DFT results

In1 N8 Sc1 Y6 (P2/m), biaxially strained by +1% in the (001) plane by GGA-PBE -> volume 14.3 Å³ per atom